Within r²SCAN+D4, trigonal CuYTe2 [P-3m1, No. 164] is found to have a net magnetization of 0.00 μB per atom.

RbBr [Cmcm] was studied in r²SCAN+rVV10, where its net magnetization equals 0.00 μB per atom.

Within r2SCAN, trigonal In3Ta3C2 [P-3m1, No. 164] is found to have a net magnetization of 0.00 μB per atom.

Within r2SCAN, monoclinic Sr2O4H2 [C2/m, No. 12] is found to have a net magnetization of 0.00 μB per atom.

Within r²SCAN+rVV10, orthorhombic Se2S6 (diselenium hexasulfide) [Fddd, No. 70] is found to have a net magnetization of 0.00 μB per atom.

Li2MgO2 [P-3m1] was studied in r²SCAN+rVV10, where its net magnetization equals 0.00 μB per atom.

hexagonal Hf2KGeTe2 [P6_3/mmc, No. 194] was studied in r²SCAN+rVV10, where its net magnetization equals 0.00 μB per atom.

Within HSEsol, rhombohedral In3CdGe3SbO14 [R-3m, No. 166] is found to have a net magnetization of 0.00 μB per atom.